r2SCAN+rVV10 shifted to the HSE06 gap gives C32H22F2N6NiS4 (space group P-1) a n (λ = 589 nm, E at 13° to a) of 1.76, a refractive index n at 49° from [010] (λ = 589 nm) of 1.97 and a refractive index (589 nm, 36° from c) of 2.21.